α-alumina, zirconium-zirconium pair (ZrAl–ZrAl), charge +1, spin 1/2, about D3 symmetry, nucleus: O with 4 Al at 1.84 to 1.97 Å, 4.32 Å from the atom with the most spin, mean of 6 alike by r2SCAN on HSE06 geometries (remark: in a test radical the isotropic part was over 25% off the all-electron value) => Fermi contact hyperfine coupling a_iso of ¹⁷O -0.94 MHz, ¹⁷O anisotropic hfi parameter (A∥ − a)/2 -0.18 MHz
monoclinic hafnium oxide (P21/c), lanthanum-silicon pair (LaHf–SiHf), charge 0, spin 1/2, about C1 symmetry, nucleus: O with 1 Si at 1.74 Å, 1 Hf at 2.26 Å and 1 La at 2.60 Å, 2.1 Å from the atom with the most spin by HSE06 hybrid DFT (remark: a lower, rearranged state exists) => Fermi contact hyperfine coupling a_iso of ¹⁷O -78.3 MHz, ¹⁷O anisotropic hfi parameter (A∥ − a)/2 -68.9 MHz, CQ(¹⁷O) 7.26 MHz, EFG asymmetry parameter η 0.44, net spin within the atom's Voronoi cell 0.416 electrons, Ns↑ − Ns↓ in the atom's PAW sphere 0.012 electrons
ordered Hf0.5Zr0.5O2 (Pc), lanthanum-scandium pair (LaZr–ScHf), polar orthorhombic phase, Hf and Zr in alternate (001) planes, charge -1, spin 1/2, about C1 symmetry, nucleus: O with 1 O at 2.09 Å, 1 Sc at 2.09 Å, 1 Zr at 2.09 Å and 1 La at 2.31 Å, with the most spin by DD-PBE0 on HSE06 geometries (remark: this charge is never the stable one) => Fermi contact hyperfine coupling a_iso of ¹⁷O -57.1 MHz, ¹⁷O anisotropic hfi parameter (A∥ − a)/2 -87.0 MHz, CQ(¹⁷O) -9.14 MHz, net spin within the atom's Voronoi cell 0.534 electrons
monoclinic gallium oxide, iron-lithium pair (FeGa–LiGa), charge +1, spin 3, on the Ga site with 4 O at a mean 1.84 Å and the Ga site with 6 O at a mean 2.00 Å, about C1 symmetry, nucleus: O with 2 Ga at 1.90 to 2.02 Å and 1 Li at 1.95 Å, 4.61 Å from the atom with the most spin by PBEsol on HSE06 geometries (remark: not a gapped ground state in this method) => Fermi contact hyperfine coupling a_iso of ¹⁷O -5.29 MHz, ¹⁷O anisotropic hfi parameter (A∥ − a)/2 -16.0 MHz, CQ(¹⁷O) -7.91 MHz, net spin within the atom's Voronoi cell 0.634 electrons